First-principles data

Compound & Space group & System & Method & Kinetic energy fraction of the mode localised on the largest contributor of the 3 C neighbours at 1.74 Å from the defect B & Fraction of the mode's kinetic energy on a C atom 1.74 Å from the defect's B atom (2nd largest fraction among 3 such atoms) & Fraction of the mode's kinetic energy on a C atom 1.74 Å from the defect's B atom (3rd largest fraction among 3 such atoms) & Kinetic energy fraction of the mode localized on the larger contributor of the 2 Si neighbors at 2.26 Å from the defect B & Squared amplitude of the normalised mass-weighted eigenvector on a Si atom 2.26 Å from the defect B, smaller of 2 such values & Fractional contribution to the mode kinetic energy from a Si neighbour 2.27 Å away from the B of the defect \\
\hline
4H-SiC & P63mc & interstitial B, 4H polytype, charge +1, C3v symmetry, local vibrational mode: the highest of 2, mostly of atoms other than the defect's B, 2-fold degenerate, in a phonon gap & r²SCAN & 0.24 & 0.22 & 0.22 & 0.05 & 0.04 & 0.04 \\